Calculated properties

We ran r2SCAN+rVV10 on the (11-1) surface plane of AlInAg2Te2Se2 (space group C2) and found that its surface energy σ is 0.43 J m-2.
When the (110) surface plane of Ir5Ru3 (space group I-4m2) is calculated with r²SCAN, the surface energy σ is 3.18 J m-2.
We ran r²SCAN on the (010) surface plane of Cu3AsSe3S (space group Cm) and found that its surface energy σ is 0.31 J m-2.
We ran r2SCAN+rVV10 on the (010) surface of Rb3InBi2 (space group Ibam) and found that its surface energy σ is 0.19 J m-2.
When the (010) surface plane of Nb4B3C2 (space group Cmcm) is calculated with r²SCAN, the surface energy σ is 1.57 J m-2.
When the (104) surface plane of SnZrMg2 (space group P4/nmm) is calculated with r²SCAN, the surface energy σ is 0.77 J m-2.
We ran r²SCAN on the (100) surface plane of MgPb15Te16 (space group Im-3m) and found that its surface energy σ is 0.22 J m-2.
When the (10-1) surface plane of SnBaO2 (space group C2/c) is calculated with r²SCAN (remark: perhaps lowered by a distortion), the surface energy σ is 0.28 J m-2.
We ran r²SCAN on the (001) surface plane of Cu32PbBa15O32 (space group I-4m2) and found that its surface energy σ is 0.77 J m-2.
When the (102) surface plane of Zn2Pd2Sr (space group I4/mmm) is calculated with r²SCAN, the surface energy σ is 1.00 J m-2.
When the (110) surface plane of ThSi2 (space group I4_1/amd) is calculated with PBEsol, the surface energy σ is 1.15 J m-2.
When the (111) surface plane of GaTi2Sb3 (space group P-4m2) is calculated with r²SCAN, the surface energy σ is 0.93 J m-2.
We ran r²SCAN on the (110) surface of CdIn2GeN4 (space group Pmn21) and found that its surface energy σ is 1.40 J m-2.
When the (010) surface plane of Al3Ag7 (space group Pmmn) is calculated with r²SCAN, the surface energy σ is 0.94 J m-2.
We ran r2SCAN+rVV10 on the (101) surface plane of Ag2BaGeS4 (space group I-42m) and found that its surface energy σ is 0.62 J m-2.
When the (112) surface plane of Al3CdSr (space group I-4m2) is calculated with r²SCAN, the surface energy σ is 0.90 J m-2.